Calculated properties

## In2TiO5 (space group Pnma)
r2SCAN, averaged at 300 K, over all directions results
mean hole mass: 5.27 mₑ

## Ba<sub>2</sub>TiOF<sub>6</sub> (space group Cc)
r2SCAN+U+rVV10, without spin-orbit coupling, averaged at 300 K, over all directions results
mean hole mass: 2.88 mₑ

## SrY<sub>2</sub>Se<sub>4</sub> (space group Pnma)
r2SCAN+rVV10, averaged at 300 K results
mean hole mass: 0.74 mₑ

## Ca<sub>3</sub>SnTe<sub>4</sub> (space group R-3m)
r2SCAN+rVV10, without spin-orbit coupling, averaged at 300 K, over all directions results
mean hole mass: 0.61 mₑ

## LaY<sub>3</sub>S<sub>6</sub> (space group P2<sub>1</sub>/m)
r2SCAN+rVV10, without spin-orbit coupling, averaged at 300 K, over all directions results
mean hole mass: 0.701 mₑ

## zinc blende magnesium telluride
r2SCAN, averaged at 300 K, over all directions results
mean hole mass: 0.98 mₑ

## YAlTe<sub>3</sub> (space group Ama2)
r2SCAN+rVV10, averaged at 300 K results
mean hole mass: 0.47 mₑ

## Al<sub>4</sub>CON<sub>2</sub> (space group Pmn2<sub>1</sub>)
r2SCAN, averaged at 300 K, over all directions results
mean hole mass: 1.38 mₑ

## lutetium scandium oxide (LuScO<sub>3</sub>) (space group P6<sub>3</sub>cm)
r2SCAN, averaged at 300 K, over all directions results
mean hole mass: 3.86 mₑ

## alpha-Y<sub>2</sub>TiO<sub>5</sub>
r2SCAN, averaged at 300 K, over all directions results
mean hole mass: 2.04 mₑ

## Rb<sub>2</sub>KAlF<sub>6</sub> (space group Fm-3m)
r2SCAN, averaged at 300 K, over all directions results
mean hole mass: 11.09 mₑ

## MgIn<sub>2</sub>Se<sub>2</sub>S<sub>2</sub> (space group R-3m)
r2SCAN+rVV10, averaged at 300 K results
mean hole mass: 2.72 mₑ

## Ca3AlSb3 (space group Pnma)
r2SCAN+rVV10, averaged at 300 K results
mean hole mass: 0.44 mₑ

## SrTi4O9 (space group Pmmn)
r2SCAN, averaged at 300 K, over all directions results
mean hole mass: 9.00 mₑ

## barium digermanate (BaGe<sub>2</sub>O<sub>5</sub>) (space group Cmce)
r2SCAN, averaged at 300 K, over all directions results
mean hole mass: 2.57 mₑ

## Bi<sub>2</sub>Ge<sub>2</sub>Se<sub>5</sub> (space group P-3m1)
r2SCAN+rVV10, averaged at 300 K results
mean hole mass: 0.31 mₑ

## rhombohedral indium sesquioxide
r2SCAN+rVV10, averaged at 300 K results
mean hole mass: 3.40 mₑ

## GeIBr (space group P3m1)
a calculation of effective masses (r2SCAN on HSE06+D3's structure, without spin-orbit coupling) results
mean hole mass: 1.20 mₑ
hole mass in the lightest direction: 1.06 mₑ
hole mass in the heaviest direction: 1.29 mₑ
density-of-states mass of the holes: 4.54 mₑ
holes' distance to the next band at their edge: 1.00 eV
holes' least distance to the next band, among the states near their edge: 0.88 eV

## Hg<sub>3</sub>TiS<sub>2</sub>F<sub>6</sub> (space group P-3m1)
r2SCAN+U+rVV10, without spin-orbit coupling, averaged at 300 K, over all directions results
mean hole mass: 2.59 mₑ